Calculated properties

the splitting of an adsorbed N<sub>2</sub> molecule into 2 N adatoms on Rh(111) was studied in rev-vdW-DF2 (remark: not checked against measurements), where its reaction energy (each species adsorbed separately) equals -0.35 eV.
the OH(a) → H(a) + O(a) dissociation step on the Cu(111) facet was studied in rev-vdW-DF2 (remark: not checked against measurements), where its reaction energy (each species adsorbed separately) equals 0.57 eV.
Within r2SCAN on r2SCAN+rVV10 geometries, the reaction Si-O + H2O → Si-OH + H-O of one molecule with one Si-O bond in organosilicate glass (SiCOH) with 25% of its bridges as Si-CH<sub>2</sub>-Si (Si<sub>32</sub>C<sub>16</sub>O<sub>48</sub>H<sub>32</sub> model) (lowest value found among bonds of this type) (remark: the same calculation in r2SCAN+rVV10 missed its lab check on reaction energies; the glass is a bond-switching model) is found to have a reaction energy (from the free gas and the empty glass, negative if favourable) of -0.26 eV.
The reaction SiH2(g) → SiH2* (addition to dangling bonds; the Si atom bridges the two sites) at the two atoms of one dimer (bare Ge and bare Ge) on H/Si(001)-(2×1), H-covered everywhere but the reaction site (lateral cell area of 2.36 nm²) was studied in ωB97M-V//r2SCAN+rVV10 (remark: not checked against measurements; a structure isn't fully relaxed), where its reaction energy (from the separated reactants to the product, at the best site found) equals -3.12 eV.
the reaction Ru(cyclo[C(CHCH3)CHCHCHCH])(dmpd)* → Ru(dmpd)* + cyclo[C(CHCH3)CHCHCHCH]* on Ru(0001) (dmpd: 2,4-dimethylpentadienyl) was studied in optB88-vdW//rev-vdW-DF2 (remark: this method puts whole depositions too far uphill), where its reaction energy (each species adsorbed separately) equals -0.39 eV.
The etch step (*N)2SiF2 + HCl(g) → (*N)SiClF2 + *NH (HCl breaking the Si-N back bond; once the site has reacted with 1 HF) on amorphous Si3N4 with 4.3 NH2 and 4.3 NH per nm² (at the Si that starts bonded to F at 1.59, F at 1.61, N at 1.73 and N at 1.75 Å, whose 1.73 Å bond breaks, 1.16 nm² cell) was studied in HSE06-D3(BJ)//r2SCAN+rVV10 (remark: not checked against measurements; one patch of a glass that a learned potential made; one site of one small amorphous model; other bonds change too; the surface is metastable, as it has a lower form), where its reaction energy (from the separated reactants to the product, at the best site found) equals -0.86 eV.
Within rev-vdW-DF2, the reaction HCHO* → HCO* + H* on Si-terminated tetragonal MoSi2(112) (remark: not checked against measurements) is found to have a reaction energy (each species adsorbed separately) of 0.23 eV.
The reaction La-O + H2O → La-OH + H-O of one molecule with one La-O bond in LaAlO<sub>3</sub> with an amorphous structure (mean value for 3 representative bonds) was studied in rev-vdW-DF2 on r2SCAN+rVV10 geometries (remark: the same calculation in r2SCAN+rVV10 missed its lab check on reaction energies; a learned potential made the glass; the search is unsure in glasses with a metal; many such bonds gave no path; at some sites the attacked bond doesn't fully break; at some sites it includes a lasting rearrangement of the glass), where its reaction energy (from the free gas and the empty glass, negative if favourable) equals -0.21 eV.
the NH<sub>3</sub> + I → NH<sub>2</sub> + HI reaction with all species adsorbed on Al/Rh-terminated RhAl(110) was studied in rev-vdW-DF2 (remark: not checked against measurements), where its reaction energy (each species adsorbed separately) equals 1.72 eV.
Within RPBE//r2SCAN+rVV10, the reaction O-H* + Si(nPr)Cl3 → O-Si(nPr)Cl2* + HCl (first ligand exchange) on hydroxylated monoclinic HfO<sub>2</sub>(-111) surface with terminal and bridging OH densities of 2.3 and 2.3 nm⁻², respectively (lateral cell area of 1.31 nm²) (remark: not checked against measurements) is found to have a reaction energy (from the separated reactants to the separated products) of -0.04 eV, a reaction energy (from the separated reactants to the separated products, at the best site found) of 0.28 eV, a reaction energy (from the separated reactants to the adsorbed products, before desorption) of -0.02 eV and a desorption energy of the gaseous product of -0.02 eV.
Within r2SCAN+rVV10//rev-vdW-DF2, the reaction cyclo[CH(SiCl)CHCHCHCH]* → (Cp)* + SiCl* on Ni/Si-terminated NiSi(010) (axes b < a < c) (remark: not checked against measurements) is found to have a reaction energy (each species adsorbed separately) of -0.31 eV.
the dissociation of adsorbed AlF<sub>2</sub>I into adsorbed AlFI and F on the Al/Ni-terminated NiAl(110) surface was studied in optB88-vdW//rev-vdW-DF2 (remark: this method puts whole depositions too far uphill; a bond is so stretched that an adsorbate may be little more than its pieces), where its reaction energy (each species adsorbed separately) equals 0.68 eV.
H atom transfer from adsorbed Ti(C<sub>2</sub>H<sub>5</sub>)I<sub>3</sub> to the Al-terminated Al<sub>3</sub>Ti(110) surface, leaving Ti(C<sub>2</sub>H<sub>4</sub>)I<sub>3</sub>* was studied in rev-vdW-DF2 (remark: this method puts whole depositions too far uphill), where its reaction energy (each species adsorbed separately) equals 0.36 eV.
the elementary step AlCl₂I* → AlClI* + Cl* on the Al-terminated (110) surface of γ-TiAl was studied in optB88-vdW//rev-vdW-DF2 (remark: this method puts whole depositions too far uphill), where its reaction energy (each species adsorbed separately) equals 0.12 eV.
decomposition of adsorbed CHCC(O)CHCCC to adsorbed CHCC(O)CHC and adsorbed C2 on the Ir(211) surface was studied in optB88-vdW//rev-vdW-DF2 (remark: not checked against measurements), where its reaction energy (each species adsorbed separately) equals -0.58 eV.
The reaction Al-O + H2O → Al-OH + H-O of one molecule with one Al-O bond in Al<sub>3</sub>O<sub>3</sub>N with an amorphous structure (one 1.74 Å bond picked for low TS energy and forming Al–O–Al angles of 117° and 126°, with 3 O and 1 N on the attacked Al and 3 Al on the leaving O) was studied in r2SCAN on r2SCAN+rVV10 geometries (remark: the same calculation in r2SCAN+rVV10 missed its lab check on reaction energies; a learned potential made the glass; other bonds change too; the search is unsure in glasses with a metal; the attacked bond doesn't fully break), where its reaction energy (from the free gas and the empty glass, negative if favourable) equals 0.30 eV.